formula; space group; system; functional; remark; result
HfZrO4; Pc; N_O–Al_Hf, polar orthorhombic phase, Hf and Zr in alternate (001) planes, charge +1, spin 1/2, on the O site with 2 Hf and 1 Zr at a mean 2.11 Å, about C1 symmetry, nucleus: Zr with 6 O at 2.03 to 2.22 Å and 1 N at 2.36 Å, 2.36 Å from the atom with the most spin; DD-PBE0 on HSE06 geometries; the isotropic part lacks core polarization; b(⁹¹Zr) (axial hf coupling, A∥ = a + 2b) 0.45 MHz
N/1H-WS2 (one N atom, free-standing monolayer, one top-side V_S); -; -; HSE06-D3(BJ) on r²SCAN+rVV10 geometries; barely checked against measurements; "BE at the most stable site (vs. gas-phase atom, positive if bound) 6.15 eV; adsorption energy vs ½ N2 at the lowest-energy site -1.28 eV; ΔE_trap at the deepest site (relative to a pristine-sheet adatom, negative if trapped) -5.32 eV"
amorphous Ga-Zn oxide (Ga:Zn = 1:2); -; "Ga atom (with a share of the trapped electrons; neighbours O at 1.90, 1.94 and 1.97 Å; nearest metal Zn at 2.40 Å; 1.92 Å from the defect) at an O vacancy holding one H (charge -1; as H on metal; the missing O was bonded to 2 Ga and 1 Zn; nearest metals Zn at 1.8 Å, Ga at 1.9 Å, Ga at 2.1 Å, Zn at 2.7 Å and Ga at 3.4 Å)"; HSE06 on r²SCAN geometries; "such values missed their lab check; a learned potential made the glass; metals trap two of the electrons, and in HSE06 such forms are almost never as stable as charge +1"; "C_Q (e²qQ/h) of ⁷¹Ga -28.9 MHz; EFG tensor asymmetry 0.26"
substrate-free ZrO2 film with a thickness of 6 cation layers, cut parallel to the (100) plane of the polar Pca21 crystal; -; Sc-doped in the outermost cation plane, 2 Zr replaced and 1 O removed per 1×2 cell of 51 Å², no adsorbates, polar axis c; LDA on r²SCAN+rVV10 geometries; "the same calculation in r2SCAN+rVV10 missed its lab check; the doped film is only metastable; includes a rearrangement of a face with the dopants in the middle"; energy of segregation from the centre of the film (negative if favourable) -0.654 eV per Sc
Ta2N; P-3m1; free-standing 0.46 nm diameter [0001] nanowire, 6 atoms per repeat, as Ta4N2; r2SCAN; "this method missed its lab check on elements' work functions; magnetic here, unlike the bulk, perhaps spuriously"; work function 3.23 eV
titanium substituting for nickel at the coincidence interface of NiAl(110) with N-terminated wurtzite-type AlN(000-1); -; A = 0.93 nm² per solute, coincidence lattice of 8:11 surface meshes, azimuthal rotation 12.4°, AlN strained by 3.7% and -2.7%; PBEsol; "not checked against measurements; an idealized interface, with no sites tried inside the AlN"; segregation energy at the most stable site, relative to a substitutional site in bulk NiAl (negative = favorable segregation) -2.00 eV
a 3-atom Mg cluster on Si(100)-(2×1), with one H on each dimer atom; -; lowest form found, unreacted with the surface; r²SCAN+rVV10; this method missed its lab check; "formation energy per atom relative to the bulk metal 1.28 eV; cluster binding energy per atom with respect to atoms in vacuum (> 0 if bound) 0.53 eV"
SiCl4* dissociation to SiCl3* and Cl* on the Co/Si-terminated CoSi(100) surface at a preadsorbed Co coverage of 20.5 nm⁻²; -; A = 1.17 nm²; harmonic transition-state theory on RPBE//rev-vdW-DF2; "may be too fast, as any rise to the separated fragments isn't counted; further bonds break past the saddle"; log10 γ at 300 °C, γ = reaction probability per gas-surface collision -12.7